{"compound": "Ge4PdPtV6", "space_group": "Pm, monoclinic", "method": "HSE", "DOS near EF (about ±0.4 eV) [states/eV per atom]": 0.435}
{"compound": "C7Ta5V2", "space_group": "R-3m, rhombohedral", "system": "tungsten-on-tantalum substitution (site 3 of 3), 6.67% W substitution", "method": "HSE", "DOS near EF (about ±0.4 eV) [states/eV per atom]": 0.298}
{"compound": "Ag5Bi2MgSe8", "space_group": "I-4m2, tetragonal", "system": "long dopant–dopant distance", "method": "r²SCAN", "DOS near EF (about ±0.4 eV) [states/eV per atom]": 0.502, "pair interaction energy (negative = attractive) [eV]": -0.023}
{"compound": "LaSc2Zn", "space_group": "P4/mmm", "method": "GGA-PBEsol", "DOS near EF (about ±0.4 eV) [states/eV per atom]": 1.203}
{"compound": "ruthenium dinitride", "space_group": "Pnnm, orthorhombic", "system": "zinc-on-ruthenium substitution, on 1 of 8 sublattice sites", "method": "AM05", "DOS near EF (about ±0.4 eV) [states/eV per atom]": 0.416}
{"compound": "Mn3Al2B2", "space_group": "Cmmm", "system": "neutral Mn vacancy (6-fold site), 35-atom cell", "method": "rMS-RPBEl", "DOS near EF (about ±0.4 eV) [states/eV per atom]": 0.406, "spin polarization near EF [%]": -22.12, "total magnetic moment per cell [μ_B]": 9.895, "max. atomic spin moment ms [μ_B]": 2.186}
{"compound": "CIrPdY2", "space_group": "P4/mmm, tetragonal", "system": "neutral palladium vacancy, calculated in a cell of 40 atoms", "method": "GGA-PBEsol", "DOS near EF (about ±0.4 eV) [states/eV per atom]": 0.430}
{"compound": "AlMoN2Ta2", "space_group": "P4/nmm, tetragonal", "system": "neutral nitrogen vacancy (next to 1 Al and 5 Ta), calculated in a cell of 48 atoms", "method": "r²SCAN", "DOS near EF (about ±0.4 eV) [states/eV per atom]": 0.324}